[ωB97M-V//ωB97X-D3(BJ)] the gas-phase ion-pair formation e⁻ + Ti(NHMe)(NMe2)3 → Ti(NMe2)3⁺ + NHMe⁻ + e⁻ (remark: not checked against measurements): thermochemical threshold energy at 0 K = 8.83 eV
[DFT (PBEsol)] rutile TiO2 with 1 Ti replaced by In and 1 O by Cl in a supercell of 16 formula units, lowest arrangement found, stress-free, space group Cm, the ideal rutile cell's axes a ≤ b (remark: the same calculation in PBEsol on the r2SCAN+rVV10 structure missed its lab check; the rutile cell can't hold a distortion that may lower it): optical permittivity along a = 6.62, optical permittivity along b = 6.54, optical permittivity along c = 8.02
[HSE06 on r2SCAN geometries] amorphous Ga-Zn mixed oxide with a molar Ga-to-Zn ratio of 2:1, O atom (bonded to 2 Ga and 1 Zn at 1.84 to 1.93 Å), defect-free, quenched sample 8 (remark: such values missed their lab check; a learned potential made the glass): quadrupole coupling C_Q of ¹⁷O = 5.51 MHz
[rev-vdW-DF2] Q³ α-cristobalite SiO2(101) surface (4.9 SiOH nm⁻²), band of the symmetric C-H stretch of CH3 bonded to C (one mode per cell) at the reacting site after the step O-MoCl4* + AlEt3 → O-MoEtCl3* + AlEt2Cl (earlier: MoCl5 binds at O-H and loses Cl as HCl), 1.6 nm² cell (remark: such values missed their lab check in r2SCAN+rVV10; the product may have lower forms): harmonic wavenumber = 2929 cm-1
[DFT (r2SCAN)] Si dangling bond backed by two Si and one Ge near the SiO2/Si0.5Ge0.5(001) interface, with the Si0.5Ge0.5 strained to Si, 0.8 Å into the Si0.5Ge0.5 from interface 2, total charge 0, reaction: Si• + HCl → Si-Cl + H (remark: one path at one site in one model; the released atom ends up bonded, not free; not checked against measurements): energy of the initial state relative to the neutral dangling bond alone and HCl in the gas = 1.15 eV, energy of the final state relative to the neutral dangling bond alone and HCl in the gas = 0.16 eV
[hybrid DFT (HSE06)] alpha-Al2O3 [R-3c], Cl–Ca defect pair (Cl_O–Ca_Al), charge +1, spin 1/2, about C1 symmetry, nucleus: Al with 6 O at 1.85 to 1.97 Å, 1.87 Å from the atom with the most spin (remark: the sign means little, as η is near 1): quadrupole coupling eQVzz/h of ²⁷Al = -1.24 MHz, field-gradient asymmetry η = 0.92
[HSE06//r2SCAN+rVV10] Ge(111), with one H on each top Ge atom, after replacing 0.8 H per nm² by Cl, 1.25 nm² cell (remark: r2SCAN+rVV10 missed its lab check on level shifts): shift of the vacuum level from the unmodified surface (against the potential deep in the slab) = 0.32 eV
[HISS] monoclinic ZrO2, substitutional Y on the Zr site (Y_Zr), net spin 2 μB at charge +1 and 1 μB at charge 0, in a metastable form at charge 0 (remark: the same atoms are lower as another defect; the host also self-traps holes; such values missed their lab check): vertical photoionization energy (hole release from charge +1) = 2.43 eV
[rev-vdW-DF2] the reaction Si3H8* → SiH3SiHSiH3* + H* on Si-terminated NbSi2(10-12) precovered with 7.8 CH3 per nm², 1.53 nm² cell (remark: this method missed its lab check on clean surfaces' barriers; the barrier may be too high, as the path starts above the reactants' lowest state; the surface itself rearranges; the layer rearranges into a higher form than its reference, and a lower one may exist; may include a further rebuilding of the surface; it binds differently on the clean surface): energy of the transition state less that on the clean surface, both relative to the gas = 2.36 eV
[HSE06 on r2SCAN geometries] aluminum antimonide AlSb [F-43m], Sb_Al at the Al core of the 90° Shockley partial dislocation, Burgers vector 1/6⟨112⟩, line along ⟨110⟩, glide plane (111), core structure: glide set, with the double-period reconstruction, one defect per 17.5 Å of line (remark: not checked against measurements; includes the potential of a charged line, which depends on the cell): transition level above the bulk valence band (+2/+1, at the core) = 0.87 eV
[transition-state theory on r2SCAN+rVV10] amorphous-phase La2Si2O7, reaction Si-O + HF → Si-F + H-O of one molecule with one Si-O bond, at one 1.66 Å bond picked as typical, with the attacked Si bonded to 4 O, and the leaving O to 2 Si at an angle of 118° to the bond (remark: not checked against measurements; a learned potential made the glass; other bonds change too; the highest of 2 saddles; includes the molecule's move from another atom, where it may react more easily; rough, as the saddle's unstable mode wasn't resolved; the attacked bond doesn't fully break; no tunnelling or back reaction): log10 of the prefactor in s⁻¹ (including the zero-point term, 25 °C) = 12.6, log10 of the prefactor in s⁻¹ (including the zero-point term, 400 °C) = 12.7, log10 of the prefactor in s⁻¹ (including the zero-point term, 900 °C) = 12.7
[HSE06 on r2SCAN geometries] amorphous In-Ga mixed oxide with a molar In-to-Ga ratio of 1:5, Ga atom (bonded to 5 O; to 4 O without the defect; 3.31 Å from the defect) at interstitial H (charge -1; as H on metal; nearest metals Ga at 1.5 Å, Ga at 2.2 Å, Ga at 2.6 Å, Ga at 3.2 Å and Ga at 3.3 Å) (remark: such values missed their lab check; a learned potential made the glass; usually not the lowest form at this charge): quadrupole coupling C_Q of ⁷¹Ga = -18.7 MHz